DFT results

Q: What does DFT (PBEsol) give for ordered ScAs0.375P0.125Sb0.5 (space group No. 139)?
A: The cell volume per atom is 22.0 Å³ per atom.

Q: What does DFT (r2SCAN) give for Ag2ClF2 (space group No. 70)?
A: The cell volume per atom is 16.8 Å³ per atom.